Formula & System & Method & Remark & Isotropic ²⁹Si hyperfine parameter A$_{iso}$ [MHz] & ²⁹Si anisotropic HFCC A$_{aniso}$ (A∥ = A$_{iso}$ + 2A_aniso) [MHz] \\
\hline
Si & substitutional Cd (Cd$_{\mathrm{Si}}$), charge +1, spin 3/2, about Td symmetry, nucleus: Si with 4 Si at 2.35 Å, 7.72 Å from the atom with the most spin, mean of 12 alike & DD-PBE0 on HSE06 geometries & the isotropic part lacks core polarization & -1.47 & -0.80 \\